First-principles data

ordered Zn0.75Hg0.25S0.75Te0.125Se0.125 [Imm2], biaxial ε∥ = +0.8%, (001) plane / PET-OMat-S (machine-learned potential) / energy relative to the unstrained cell: 0.638 meV/atom / mean in-plane stress, positive in tension: 0.545 GPa
PtAgF6 [R-3], +3% axial strain along [1-100] at fixed cross-section / PET-MAD-S 1.6 (machine-learned potential) / energy relative to the unstrained cell: 1.514 meV/atom / uniaxial stress, positive in tension: 1.047 GPa
Co5Al7 [Amm2], shear strain of +3% between the [100] and [010] directions / MACE-MPA-0 (machine-learned potential) / energy relative to the unstrained cell: 3.424 meV/atom / shear stress: 2.857 GPa
Pt2Pd3Cu [P4/mmm], -0.8% [100] uniaxial strain / EAM (force field) / energy relative to the unstrained cell: 0.508 meV/atom / uniaxial stress, positive in tension: -1.437 GPa
Ag15P4S16Cl3 [I-43d], +3% biaxial strain in the (110) plane / r2SCAN (remark: doubtful: the cells may differ in a second way, such as a distortion that only some of them made, so their differences needn't come from the stated change) / energy relative to the unstrained cell: 4.448 meV/atom / mean in-plane stress, positive in tension: 1.444 GPa
Pb4SnS2Se3 [R-3m], biaxial ε∥ = -1%, (0001) plane / PBEsol / energy relative to the unstrained cell: 1.370 meV/atom / mean in-plane stress, positive in tension: -0.794 GPa
silver tricyanomethanide [Ima2], biaxial ε∥ = -0.8%, (010) plane / r2SCAN+D3(BJ) / energy relative to the unstrained cell: 0.356 meV/atom / mean in-plane stress, positive in tension: -0.442 GPa
WMoRuCo5 [C2], -2.4% axial strain along [010] at fixed cross-section / r2SCAN (remark: doubtful) / energy relative to the unstrained cell: 11.59 meV/atom
InMgSb [R3m], biaxial ε∥ = -1.2%, (0001) plane / PET-OMat-S (machine-learned potential) / energy relative to the unstrained cell: 1.192 meV/atom / mean in-plane stress, positive in tension: -0.536 GPa
Pt2Mo-type VNi2 [Immm], +1.5% shear strain between [010] and [100] / MACE-MPA-0 (machine-learned potential) / energy relative to the unstrained cell: 0.989 meV/atom / shear stress: 1.828 GPa
Hg2Cd6S7Se [P3m1], +2% biaxial strain in the (11-20) plane, other dimensions held / r2SCAN / energy relative to the unstrained cell: 7.403 meV/atom / mean in-plane stress, positive in tension: 2.407 GPa
In3GaAl2As6 [Cm], biaxial ε∥ = +1.2%, (001) plane / SevenNet-l3i5 (machine-learned potential) / energy relative to the unstrained cell: 2.123 meV/atom / mean in-plane stress, positive in tension: 1.061 GPa
Pb5GeO8 [P-1], biaxial ε∥ = +1%, (001) plane / rev-vdW-DF2 / energy relative to the unstrained cell: 1.138 meV/atom / mean in-plane stress, positive in tension: 1.225 GPa
CoNi2 [C2/m], -2% uniaxial strain along [010] / MEAM (force field) / energy relative to the unstrained cell: 2.282 meV/atom / uniaxial stress, positive in tension: -3.276 GPa
Cu2HgSnS4 [I-42m], biaxial ε∥ = -1%, (001) plane / PBEsol+D3(BJ) / energy relative to the unstrained cell: 0.859 meV/atom / mean in-plane stress, positive in tension: -0.679 GPa
ordered Cs0.5Rb0.5KPtTe2 [C2], (010) in-plane biaxial strain of +1%, no out-of-plane cell relaxation / PET-OMat-S (machine-learned potential) / energy relative to the unstrained cell: 1.419 meV/atom / mean in-plane stress, positive in tension: 0.622 GPa
MnAl6 [Cmcm], -0.75% [001] uniaxial strain / PET-OMAD-S (machine-learned potential) / energy relative to the unstrained cell: 0.324 meV/atom / uniaxial stress, positive in tension: -0.952 GPa
ordered In0.8Ga0.2N [I-4], biaxial ε∥ = +1.2%, (001) plane / PBEsol / energy relative to the unstrained cell: 1.886 meV/atom / mean in-plane stress, positive in tension: 1.729 GPa
lanthanum fluoride [P6_3/mmc], +2% [0001] uniaxial strain / MACE-MPA-0 (machine-learned potential) / energy relative to the unstrained cell: 3.497 meV/atom / uniaxial stress, positive in tension: 3.871 GPa
MoRh6Ga [P4/mmm], +2.4% axial strain along [100] at fixed cross-section / SevenNet-0 (machine-learned potential) / energy relative to the unstrained cell: 8.008 meV/atom / uniaxial stress, positive in tension: 7.162 GPa
Li2MgSiS4 [I-4], biaxial ε∥ = -2%, (001) plane / r2SCAN / energy relative to the unstrained cell: 2.282 meV/atom / mean in-plane stress, positive in tension: -0.908 GPa
C2H6N10O2 [P-1], (001) in-plane biaxial strain of +2%, no out-of-plane cell relaxation / r2SCAN+D4 / energy relative to the unstrained cell: 1.296 meV/atom / mean in-plane stress, positive in tension: 1.094 GPa
SnBi4S7 [Cm], -1.5% [100] uniaxial strain / PBEsol / energy relative to the unstrained cell: 0.473 meV/atom / uniaxial stress, positive in tension: -0.402 GPa
CsVN2 [Fd-3m], +1% [110] uniaxial strain / r2SCAN / energy relative to the unstrained cell: 0.699 meV/atom / uniaxial stress, positive in tension: 1.348 GPa